Calculated properties

1. Y4ScRh5 in P4/mmm, (110) surface, ending in Y4ScRh5 over Y4ScRh5: DFT (r2SCAN) outward relaxation of surface Y atoms relative to the slab center 0.17 angstrom, outward relaxation of surface Sc atoms relative to the slab center -0.28 angstrom
2. InAgSeS (110) surface in Cc, monoclinic, terminated by Se over In, from the bulk band edges: hybrid DFT (HSE06) E_vac − E_VBM 6.09 eV
3. Sn2CuSb3 (110) surface in Cc, monoclinic, terminated by Sb over Cu: r2SCAN+rVV10 work function φ 4.84 eV
4. BaGa2As2 in P21/c, P on As's site, site 4e at 0.29 0.11 0.97, in the growth that favours it most: r2SCAN+rVV10 with HSE06 band edges defect formation energy at mid-gap 0.04 eV
5. orthorhombic barium metasilicate, point defect Va_Si: hybrid DFT (HSE06) trap level Et − Ev (-/2-) 3.40 eV, trap depth Ec − Et (-/2-) 2.99 eV, trap level Et − Ev (2-/4-) 4.26 eV, trap depth Ec − Et (2-/4-) 2.13 eV
6. ZnMgSe2 in P-4m2, tetragonal, point defect F_Se: hybrid DFT (HSE06) trap level Et − Ev (+/-) 2.54 eV, trap depth Ec − Et (+/-) 0.40 eV
7. AgxCu1−xAlO2 (x = 0.1) in R-3m, rhombohedral, random mixed crystal: hybrid DFT (HSE06) computed VBM–CBM gap 3.36 eV
8. tetragonal strontium titanium oxide, Va_O-mediated Cl_O diffusion, triply positive: hybrid DFT (HSE06) (remark: The guest and the vacancy have formal charges of one sign, so they may repel, and be kept together only by the definition) 3D migration energy barrier Em 0.55 eV, peak energy of the highest guest-atom jump 0.57 eV